Computed values

Calculations on a slab model of the antipolar orthorhombic Pbca HfO₂ (100) surface (free-standing, 2 cation layers) (indexed on a 10.0 × 5.2 × 5.0 Å cell, bare) with r²SCAN+rVV10 (remark: not checked against measurements; the k-mesh can miss a band edge) yield an EA (bulk band edge, mean of both faces) of 2.62 eV.

With one-shot HSE06 on r²SCAN+rVV10 orbitals and geometries, we obtain for an isolated slab with 10 metal-atom layers built from bulk ferroelectric Pca21 ZrO₂ in the (111) orientation (polar axis c, with 1 × (F⁻ added on the positive face and O replaced by F on the negative face) per 46 Å² cell) (remark: not checked against measurements; the k-mesh can miss a band edge) an electron affinity of the P+ face measured from the bulk EC of 2.62 eV and an EA (bulk band edge, negative polar face) of 2.20 eV.

Calculations on a free-standing (100) film of 6 cation layers cut from monoclinic (P21/c) Hf0.5Zr0.5O2 (Hf and Zr in alternate planes, with 2 NH3 taken up on each face per 27 Å² cell) with r²SCAN+rVV10 (remark: not checked against measurements; sensitive to the arrangement of H; the k-mesh can miss a band edge) yield an EA (bulk band edge, mean of both faces) of 0.19 eV.